Calculated properties

At the r2SCAN+rVV10 level, spinel MgSc₂Se₄ (space group Fd-3m) shows a static εr of 14.4.
At the PBEsol level, LiMg₄Sn₂ (space group P4/mmm) (wavelength: 250, thickness: 10) shows a b* color value (+ yellow, − blue) of -5, a chroma of 6, a solar-weighted absorptance of a planar surface of 39 %, a visible light transmittance of a film 10 nm thick of 10 %, a bandwidth of hyperbolic dispersion of 0.00 eV and a polarization-dependent reflectance difference (250 nm) of 1 points.